## ordered Mg₀.₂₅Zn₀.₇₅Se in P4̄3m, Ir_Zn defect, an ordered alloy
HSE results
nearest-neighbour Ir–Se distance, charge state +2: 2.38 Å
off-centre displacement of the Ir atom at charge +2: 0.02 Å
nearest-neighbour Ir–Se distance, charge state +1: 2.43 Å
off-centre displacement of the Ir atom at charge +1: 0.02 Å
nearest-neighbour Ir–Se distance, charge state 0: 2.47 Å
off-centre displacement of the Ir atom at charge 0: 0.00 Å